Within LAK on r2SCAN geometries, a Ga atom (bonded to 4 O; 3.51 Å from the defect) at an O vacancy holding one H (charge -1; as H on metal; the missing O was bonded to 2 In, 1 Ga and 1 Zn; nearest metals In at 1.6 Å, In at 2.0 Å, Zn at 2.2 Å, Ga at 3.3 Å and Ga at 3.4 Å) in amorphous InGaZnO<sub>4</sub> (remark: such values missed their lab check; a learned potential made the glass; metals trap two of the electrons, and in HSE06 such forms are almost never as stable as charge +1) is found to have a gallium-71 quadrupolar coupling C_Q of -10.9 MHz.